DFT results

CN6O [#62], +0.75% biaxial strain in the (001) plane / HSE06+D3(BJ) / calculated smallest direct gap 4.903 eV
Pb2ScBiO6 [#225], on the lattice of Ba2ScBiO6 / AK13 / effective mass of electrons 0.50 m_e
La3SnN2 [#139], at 3 GPa / HSE06 / density of states N(E) averaged over approximately EF ± 0.2 eV 0.334 states/eV per atom
Ca4Ir4Ga2SiGe [#107] / PET-OMat-S (machine-learned potential) / formation energy per atom -0.67 eV/atom
CsScZnF6 [#149] / optB88-vdW / atomic volume 18.0 A^3/atom
RuN3O3Br [#186] / LAK / calculated smallest direct gap 1.401 eV
NbWNi2Rh2 [#44] / SevenNet-l3i5 (machine-learned potential) / lowest optical phonon frequency at Γ (imaginary shown as negative) -84.66 cm⁻¹
C4H4As8 [#14], at 12 GPa / r²SCAN / cell length a 9.644 Å / lattice constant b 5.594 Å / lattice constant c 11.14 Å / calculated density 5.047 g cm⁻³ / avg. NN distance rNN 1.608 Å / smallest first-neighbour distance of hydrogen 1.081 Å
Y3Li4Ge4 [#71] / HISS / atomic volume 18.6 A^3/atom
Ir2Sn2SeS [Pc], +1.2% biaxial strain in the (010) plane / LDA / calculated smallest direct gap 0.745 eV
thortveitite-type Sc2Ge2O7, at 6 GPa / BEEF-vdW / median energy of optical excitations 8.442 eV
Mg4FeSTe4 [#82] / PBEsol / density of states N(E) averaged over approximately EF ± 0.2 eV 0.511 states/eV per atom / spin polarization ratio near the Fermi energy -100 % / maximum local spin moment 3.181 μB
Cd6SnS3Se4 [#8], +2% biaxial strain in the (001) plane / r²SCAN / calculated bandgap energy 0.00 eV
AgVI4 [#5] / PBEsol / avg. NN distance at the V site (4 neighbors) 2.565 Å
Ni7AgCuSn3 [Imm2] / BLYP (remark: doubtful: it includes the strain energy of another functional's geometry) / formation energy per atom 0.16 eV/atom
MgZn2InGaO6 [#6] / mBJ / calculated bandgap energy 2.39 eV
As4PbS8 [#216], at 4.5 GPa / PET-OMAD-S (machine-learned potential) / atomic volume 21.4 A^3/atom
Ta4ReS10 [#8], on the lattice of Ta4ReSe10 / r2SCAN+rVV10 / avg. NN distance rNN 2.468 Å / avg. NN distance at the S site (3 neighbors) 2.485 Å
Nb3Zr3VBi2 [#189] / HSE12 / density of states N(E) averaged over approximately EF ± 0.2 eV 0.576 states/eV per atom
Ba3CaSn2O9 [P-3m1], -3% biaxial strain in the (10-10) plane, other dimensions held / MACE-MPA-0 (machine-learned potential) / energy relative to the unstrained structure 22.13 meV atom⁻¹ / mean in-plane normal stress in the tension-positive convention -8.046 GPa
Mg2AgF5 [#63], -2% biaxial strain in the (001) plane / HISS+SOC / calculated smallest direct gap 5.280 eV / energy relative to the unstrained structure 4.343 meV atom⁻¹ / mean in-plane normal stress in the tension-positive convention -2.812 GPa
MgHg3TeSe3 [Cm] / vdW-DF-cx (remark: doubtful: it includes the strain energy of another functional's geometry) / formation energy per atom -0.44 eV/atom
TaI3Br [#12] / HSE06+D3(BJ) (remark: without LO-TO splitting) / maximum zone-center phonon frequency (no LO-TO splitting) 249 cm⁻¹
SnPtS3Se [Pm] / HSE06 / lowest photon energy hν with α ≥ 10 μm⁻¹ 2.198 eV / reflectivity R(λ = 589 nm) 36.48 % / refractive index n (λ = 589 nm) 4.040 / k (589 nm) 0.205 / refractive index n (λ = 193 nm) 2.193 / k (193 nm) 1.700